{"compound": "NiAuTe", "space_group": "I4/mmm", "method": "r²SCAN+rVV10", "V/N [Å³/atom]": 19.0}
{"compound": "NbMn₂AlC₂(0001) surface", "space_group": "P6₃/mmc", "method": "DFT (PBEsol)", "specific surface energy [J/m2]": 2.17}
{"compound": "BaCo₂RuO₅", "space_group": "Cm", "method": "r²SCAN+U", "V/N [Å³/atom]": 13.1}
{"compound": "HfTe", "space_group": "I4₁md", "method": "DFT (r2SCAN)", "calculated energy band gap [eV]": 0.00}
{"compound": "Ti₈Tc₃Ni₅", "space_group": "Pm3̄m", "method": "DFT (r2SCAN)", "V/N [Å³/atom]": 13.9}
{"compound": "Ga2AlSbTe6", "space_group": "C2/m", "method": "r²SCAN+rVV10", "crystal density [g/cc]": 5.39, "E_compound − E_competing phases [meV per atom]": 52, "energy of cohesion [eV/atom]": 3.07}
{"compound": "Ca₃SnO₄", "space_group": "P2₁/m", "method": "DFT (r2SCAN)", "heat of formation [eV/atom]": -2.73}
{"compound": "Nd₂PdPb", "space_group": "C2/c", "method": "DFT (r2SCAN)", "remark": "4f levels left out", "calculated energy band gap [eV]": 0.00}